| formula | symmetry | theory | remark | formation energy per atom [eV atom⁻¹] |
|---|---|---|---|---|
| orthorhombic PtSnSb | Pmn21, no. 31 | r²SCAN+rVV10 | - | -0.5 |
| MgCdSeS | P1 | r²SCAN+D3(BJ) | doubtful: it includes the strain energy of another functional's geometry | -1.1 |
| orthorhombic GeSi7 | Cmm2, no. 35 | SCAN+rVV10 | - | 0.1 |
| YIrAl2 | Cmcm | LAK | doubtful: it includes the strain energy of another functional's geometry | -1.0 |